Computed values

nitrogen substituting for oxygen in amorphous indium gallium oxide with In:Ga = 3:1, oxygen site, original nearest neighbors: Ga 2.01 Å, In 2.07 Å, In 2.08 Å, In 2.28 Å by DD-PBE0 (remark: a learned potential made the glass; not checked against measurements, and a related check on crystals missed; one site in one model) → energy change on filling the oxygen vacancy from ½N2 (charge 0 before and -1 after, Fermi level at the conduction band edge, negative if favourable) 0.60 eV, energy change on filling the oxygen vacancy from ½N2 (charge +2 before and -1 after, Fermi level at the conduction band edge, negative if favourable) 0.57 eV
Si–N bond cleavage in Si(NH2)3-NHSiH3 (a silicon nitride cluster model) by OH⁻ with N(CH3)4⁺ in aqueous solution, 1 M pre-complexed etchant, +3 explicit H2O, associative route by ωB97M-V/SMD//B3LYP-D4 (remark: this method missed its lab check; the change with temperature is unreliable; ωB97M-V's Si-N barriers are far below those from measured etch rates) → effective activation Gibbs energy at 80 °C (maximum rise above the lowest preceding minimum, reactants included) 82.8 kJ/mol, log10 of the Eyring rate constant per bond (s⁻¹) at 80 °C and 1 M preassociated etchant 0.6
InPd5As [P4/mmm], cell and coordinates from the r²SCAN meta-GGA by r2SCAN meta-GGA → mean Fermi velocity vF 7.10 ×10⁵ m/s
hydrogenated amorphous silicon, with 10% H (modelled as H12Si108), reaction Si-H + H2O → Si-OH + H2 of one molecule with one Si-H bond, at one 1.5 Å bond picked for a low transition state, with the attacked Si bonded to H at 1.50, Si at 2.32, Si at 2.37 and Si at 2.38 Å, and the leaving H to 1 Si by transition-state theory on r2SCAN+rVV10 (remark: not checked against measurements; a learned potential made the glass; other bonds change too; some cells of the glass have a lower form; may be several orders of magnitude too high; no tunnelling or back reaction) → log₁₀ k_eff (effective rate per bond in s⁻¹, equilibrium with 1 bar gas, 25 °C) -19.4
substrate-free HfO2 film 4 cation layers thick, cut parallel to the (001) plane of the tetragonal P42/nmc crystal, top and bottom surfaces each with 2 H2O added per 25 Å², Miller indices of the 3.6 × 3.6 × 5.2 Å cell by r2SCAN+rVV10 (remark: not checked against measurements; the film left that phase as it relaxed, and what it became depends on the search) → avg. cation Bader charge, cation layer no. 1 from surface, avg. of both faces 2.65 e, avg. cation Bader charge, cation layer no. 2 from surface, avg. of both faces 2.66 e
SiH2I surface species on a TaSi2(10-12) slab with silicon termination by rev-vdW-DF2 (remark: this method missed its lab check) → formation energy referenced to gas-phase SiH4, HI and H2 -1.77 eV
single nickel atom on the (100) face of tungsten by transition-state theory on r2SCAN+rVV10 (remark: this method missed its lab check on barriers; the slab's magnetism may be an artefact; the prefactor is assumed, and may be tenfold off) → exchange rate per path with a surface atom at 25 °C 1.1e-14 s⁻¹, exchange rate per path with a surface atom at 100 °C 2.5e-09 s⁻¹, exchange rate per path with a surface atom at 250 °C 0.0030 s⁻¹, exchange rate per path with a surface atom at 400 °C 7.1 s⁻¹
wurtzite AlN, antimony dopant on an aluminum site by HSE06 hybrid DFT (remark: a further charge may be stable) → highest stable charge state 2 e, lowest stable charge state -2 e
outward diffusion of O at the Al/Rh-terminated RhAl(110) surface, the most weakly bound atom of an adsorbed layer of 5.3 O atoms/nm² (4 per cell), with the others left on the surface, from its most stable site 2.15 to 4.3 Å deep to that up to 2.15 Å deep by rev-vdW-DF2 (remark: not checked against measurements) → overall classical barrier height (ZPE excluded) 0.31 eV, zero-point energy correction to the barrier -0.02 eV, kinetic prefactor (300 °C) 7.7e+12 s⁻¹
InGaZnO4 (amorphous), Ga atom (neighbours O at 1.81, 1.86 and 1.88 Å; H at 1.58 Å; nearest metal Ga at 3.17 Å; 1.58 Å from the defect) at an O vacancy holding one H (charge +1; as H on metal; the missing O was bonded to 1 In, 1 Ga and 1 Zn; nearest metals Ga at 1.8 Å, Zn at 2.1 Å, In at 2.4 Å, Zn at 3.0 Å and Ga at 3.5 Å) by LAK ΔSCF on r2SCAN geometries (remark: not checked against measurements; a learned potential made the glass; includes a lasting rearrangement of the glass; without the cell's charged background, about 0.2 eV higher per unit of positive charge) → Ga 2p core-level binding energy shift relative to the Ga average in the defect-free film 0.36 eV
α-Co, substitutional tantalum dopant by DFT (PBEsol) (remark: the same calculation in RPBE missed its lab check) → V_rel 5.6 Å^3, rate of change of formation energy with (001) in-plane biaxial tensile strain -123 meV/%, slope of defect formation energy vs. axial tensile strain, uniaxial stress in the [100] direction -36 meV/%
amorphous oxide with a metal composition of In:Ga:Zn = 1:1:2, Zn atom (bonded to 4 O at 1.89 to 2.03 Å), no defects, quench #2 by HSE06 on r2SCAN geometries (remark: such values missed their lab check; a learned potential made the glass) → C_Q(⁶⁷Zn) -23.3 MHz
o-Hf0.5Zr0.5O2 (Pca2₁, polar), (111) layer biaxially strained by +1%, one Hf16Zr16O64 quasirandom cell, no configurational averaging by DFT-LDA (remark: not checked against measurements) → ⟨ε^S⟩, static relative permittivity 23.7, out-of-plane static dielectric constant at fixed strain 23.1, mean electronic dielectric constant 5.33, long-axis (a) static dielectric constant, strain-clamped 20.7, static dielectric constant along b at fixed strain 26.2, κ along the polar axis c (static, fixed strain) 24.0
β-Si3N4(0001) with 6.0 NH2 and 6.0 NH per nm², band of the antisymmetric N-H stretch of weakly hydrogen-bonded NH2 bonded to Si (4 modes per cell) at the reacting site before the step N-MoF5* + N2H4 → N-MoF4(NHNH2)* + HF (earlier: MoF6 binds at N-H and loses F as HF; one surface proton had also moved), 1.5 nm² cell by DFT (PBEsol) (remark: not checked against measurements; rough, from few k-points) → sum of the two in-plane components of the infrared intensity per cell 420 km/mol
pristine TiN (100) facet, O atom (bonded to C and Al, and to Ti of the surface) of intact adsorbed AlMe2(OiPr), coverage 0.86 × 10¹⁴ cm⁻² by RPBE ΔSCF on r2SCAN+rVV10 geometries (remark: its lab check passed, but had no case like this; the hole is probably overscreened in this small cell) → oxygen 1s electron binding energy below the Fermi level after calibration against a single experimental peak 532.33 eV
a 4-atom Cu cluster on bare Si0.5Ge0.5(100), with buckled dimers (p(2×2)), lowest form found, unreacted with the surface by rev-vdW-DF2 (remark: the same calculation in r2SCAN+rVV10 missed its lab check) → energy gain per atom on clustering of isolated adatoms (positive if clustering is favorable) 0.57 eV, energy per atom relative to the bulk metal 0.57 eV, per-atom atomisation energy of the adsorbed cluster into gas-phase atoms, leaving the clean slab 3.03 eV, fragmentation energy into adsorbed clusters of 2 and 2 atoms 0.54 eV
Ru(0001) surface with a 1/4 ML p(2×2) oxygen adlayer in hcp hollow sites, C atom (bonded to 3 H and Al; one of 2 alike) of intact adsorbed AlMe2Cl, coverage 0.99 × 10¹⁴ cm⁻² by RPBE ΔSCF on r2SCAN+rVV10 geometries (remark: its lab check passed, but had no case like this) → carbon 1s electron binding energy below the Fermi level after calibration against a single experimental peak 282.92 eV
[Cr(C2H4NO2)(H2O)4]²⁺(aq), octahedral, quartet, ligand bound by 1 amine N and 1 carboxyl O; ligand, in any protonation state: glycinate by ωB97M-V/SMD//B3LYP-D4 with no outer waters → Wiberg bond order of the Cr–O(carboxyl) bond 0.51, Wiberg bond index (WBI) for Cr–N(amine) 0.43, smallest WBI between Cr and a coordinated water molecule 0.30, WBI_max(Cr–OH₂) 0.34
2-dimethylaminoethanol adsorbed on α-cristobalite SiO2(101) with 4.9 single silanols per nm², molecular adsorption, coverage 0.61 nm⁻² by r2SCAN+rVV10 → length of the shortest O-H···N H-bond, measured from the surface H atom to the acceptor 1.52 Å, largest adsorption-induced change in O-H bond length 0.019 Å, largest adsorption-induced change in C-O bond length 0.016 Å, largest adsorption-induced change in C-N bond length 0.013 Å
an isolated pair of neutral Ti and Ge atoms, lowest electronic state found, spin-unrestricted by scalar-relativistic PBE0 (remark: unlike r2SCAN's) → 2M_S at R = 2 Å 2
polar orthorhombic ZrO2 (space group 29) with cation-site Al at 6.25% and compensating O vacancies on 1.56% of the O sublattice, polar-phase (001) in-plane lattice, ε∥ = -3%, this phase in its lowest-energy epitaxial orientation, single quasirandom Zr30Al2O63 supercell by DFT (PBEsol) (remark: not checked against measurements) → energy above the polar Pca2_1 film -52.4 meV per formula unit
reaction NiCp(NO)* + H* → Ni(NO)* + CpH* on Ni-terminated δ-Ni2Si(100) (axes b < a < c) by optB88-vdW//rev-vdW-DF2 (remark: this method puts whole depositions too far uphill) → reaction energy with each species adsorbed separately -0.18 eV
P21/c phase of Hf0.25Zr0.75O2, zero stress, one Zr24Hf8O64 special quasirandom structure (SQS) by DFT (PBEsol) (remark: not checked against measurements) → mean electronic dielectric constant 5.22
8-formula-unit anatase TiO2 cell containing 2 Al_Ti and 1 oxygen vacancy (V_O), stress-free P-1 cell, most stable atomic arrangement found by DFT-LDA (remark: not checked against measurements; the anatase cell is partly reconstructed; a lower form of the anatase cell exists; its symmetry isn't settled) → theoretical band gap 2.75 eV
amorphous SiBCN with 8 at.% H (Si28B24N54C8H10 model), reaction Si-N + H2O → Si-OH + H-N of one molecule with one Si-N bond, single representative site, Si-N length 1.72 Å, attacked Si coordination 3 N + 1 C, leaving N coordination 1 B + 2 Si, angles at N of 108 and 117 deg to the bond by PBE0-D3(BJ) on r2SCAN+rVV10 geometries (remark: the same calculation in r2SCAN+rVV10 missed its lab check on reaction energies; the glass is a bond-switching model; other bonds change too; this glass's gap and easiest reactions may be those of defects; the attacked bond doesn't fully break) → reaction energy ΔE referenced to the isolated molecule and the bare glass, negative if favorable 0.45 eV
the gas-phase dissociation Zn(CH2tBu)Cl → ZnCl + CH2tBu by B2GP-PLYP-D3(BJ)//ωB97X-D3(BJ) (remark: not checked against measurements) → BDE at 0 K 3.07 eV
VN(001)/P4mm-PbTiO3(001)/VN(001) capacitor under short-circuit boundary conditions, 17 cation planes thick, ending in TiO2, rock-salt VN strained to fit the film, abrupt single-domain model by LDA on r2SCAN+rVV10 geometries (remark: the same calculation in HSE06 missed its lab check; the electrode is strained by up to 5.3%; sensitive to the k-mesh; carriers spilled into the film in r2SCAN+rVV10, so barriers and fields reflect a pinned band edge, not the interface) → Φn (P pointing away from the interface) 0.14 eV, electron injection barrier at the electrode to which the polarization points -0.35 eV, p-type Schottky barrier with polarisation pointing away from the interface 1.44 eV, Φp (P pointing toward the interface) 1.93 eV
Cd-doped tetragonal (P42/nmc) HfO2 with Cd on 9.38% of cation sites and compensating vacancies on 4.69% of O sites, zero stress, one Hf29Cd3O61 special quasirandom structure (SQS) by HSE06 hybrid DFT (remark: not checked against measurements; the tetragonal cell is distorted, and is tetragonal only on average) → mean electronic dielectric constant 4.35
BI3(ads) on Mo(321) by optB88-vdW//rev-vdW-DF2 (remark: the same calculation in rev-vdW-DF2 missed its lab check; an adsorbate has partly split; some starts fell apart, so it may be short-lived) → binding energy to the surface (negative if bound) -2.30 eV, formation energy referenced to gas-phase HI, BH3 and H2 -3.99 eV
surface-bound C2H4 on aluminum-terminated θ-CuAl2(001) by detailed balance with unit sticking on r2SCAN+rVV10//rev-vdW-DF2 (remark: the same calculation in rev-vdW-DF2 missed its lab check on binding energies) → desorption rate constant at 200 °C, log10(k/s⁻¹) 1.8, desorption rate constant at 300 °C, log10(k/s⁻¹) 4.4, desorption rate constant at 400 °C, log10(k/s⁻¹) 6.2
zinc-blende SiC, tungsten interstitial, each chemical potential set to the energy per atom of the pure element by HSE06 hybrid DFT (remark: a lower state may be missing; a hybrid suits this metal reservoir poorly; not checked against measurements) → formation energy with the Fermi level at midgap 10.00 eV, most stable charge state with the Fermi level at midgap 1 e, defect formation energy ΔHD,q (q = +4, EF = EV) 6.87 eV, defect formation energy ΔHD,q (q = +3, EF = EV) 7.17 eV, defect formation energy ΔHD,q (q = +2, EF = EV) 7.83 eV, defect formation energy ΔHD,q (q = +1, EF = EV) 8.89 eV
Si(100)-(2×1):Cl (one Cl on each dimer atom) with 3.4 Cl per nm² replaced by F, removal of one surface atom as SiF4(g), cell area 1.18 nm² by r2SCAN+rVV10 (remark: not checked against measurements; an upper bound) → minimum removal energy over the sites sampled, any ligands coming from the surface 4.96 eV